Crystal	Space group	Functional	Calculated band gap [eV]
Hg2ZnRb3Cs3Te3	Imm2	DD-r²SCANH	2.98